DFT results

Task: estimate the r2SCAN ΔSCF on r2SCAN+rVV10 geometries result for a C atom (in C4H8O; bonded to 2 H and 2 C; C-C 1.51 to 1.52 Å) of reacted butanal (inserted into a surface Si-O bond) on amorphous SiO<sub>2</sub> with 4.1 OH groups/nm² (adsorbate coverage of 0.69 per nm²) (remark: not checked against measurements; one small patch, and a learned potential made the glass; the surface is metastable, as it has a lower form; other products may be lower).
Answer: core-level C 1s binding-energy shift (relative to C bonded to 2 H and 2 C in gaseous butanal, 1.50 and 1.52 Å from its heavy neighbours) -0.66 eV, initial-state part of the C 1s shift (relative to C bonded to 2 H and 2 C in gaseous butanal, 1.50 and 1.52 Å from its heavy neighbours) 0.20 eV and final-state (screening) part of the C 1s shift (relative to C bonded to 2 H and 2 C in gaseous butanal, 1.50 and 1.52 Å from its heavy neighbours) -0.86 eV

Q: What does PBEsol ΔSCF on r2SCAN+rVV10 geometries give for a C atom (bonded to H, 2 C and Ru; one of 5 alike) of intact adsorbed (benzene)(1,3-cyclohexadiene)ruthenium on bare Ru(0001) surface (adsorbate coverage of 0.99 per nm²) (remark: not checked against measurements; partly dissociated, with a bond stretched by over 18%; at best metastable, as a reacted form is lower)?
A: The core-level C 1s binding-energy shift (relative to C bonded to H, 2 C and Ru in gaseous Ru(C6H6)(chd), 1.43, 1.52 and 2.16 Å from its heavy neighbours, after adding the adsorbate-free surface's work function) is 0.10 eV.

Q: What does HSE06 ΔSCF on r2SCAN+rVV10 geometries give for a C atom (bonded to H and 2 O) of intact adsorbed HCOOH on F-terminated m-HfO<sub>2</sub>(-111) (18.3 F nm⁻²) (adsorbate coverage of 0.76 per nm²) (remark: not checked against measurements; the surface is metastable, as it has a lower form; a bond of the surface opens; less sure, as electrons probably drifted into a level that the hole pulls down)?
A: The C 1s binding energy shift vs. gaseous HCOOH (reference C bonded to H and 2 O) is 0.91 eV.